First-principles data

Compound	Symmetry	Method	Minimum copper–zinc bond distance d$_{min}$ [Å]	Minimum palladium–zinc bond distance d$_{min}$ [Å]
Cu1 Pd2 Zn3	P4/mmm	r2SCAN	2.53	2.62